r²SCAN run on Pt9In2Al (P4/mmm) finished: imaginary part of the dielectric constant due to interband transitions at 0.5 eV = 26, imaginary part of the dielectric constant due to interband transitions at 0.75 eV = 26, imaginary part of the dielectric constant due to interband transitions at 1 eV = 28, imaginary part of the dielectric constant due to interband transitions at 1.25 eV = 24, imaginary part of the dielectric constant due to interband transitions at 1.5 eV = 25, imaginary part of the dielectric constant due to interband transitions at 2 eV = 39
r²SCAN run on hexagonal ZrRh6Ge4 (P-6m2) finished: imaginary part of the dielectric constant due to interband transitions at 3 eV = 16, imaginary part of the dielectric constant due to interband transitions at 5 eV = 10
r²SCAN run on tetragonal TiPd2Cu (I4/mmm) finished: imaginary part of the dielectric constant due to interband transitions at 0.5 eV = 3.7, imaginary part of the dielectric constant due to interband transitions at 0.75 eV = 8.7, imaginary part of the dielectric constant due to interband transitions at 1 eV = 21, imaginary part of the dielectric constant due to interband transitions at 1.25 eV = 33, imaginary part of the dielectric constant due to interband transitions at 1.5 eV = 34, imaginary part of the dielectric constant due to interband transitions at 2 eV = 26
r²SCAN run on orthorhombic Y2CuZn3 (Pmm2) finished: imaginary part of the dielectric constant due to interband transitions at 0.5 eV = 76, imaginary part of the dielectric constant due to interband transitions at 0.75 eV = 49, imaginary part of the dielectric constant due to interband transitions at 1 eV = 26, imaginary part of the dielectric constant due to interband transitions at 1.25 eV = 21, imaginary part of the dielectric constant due to interband transitions at 1.5 eV = 14, imaginary part of the dielectric constant due to interband transitions at 2 eV = 9.0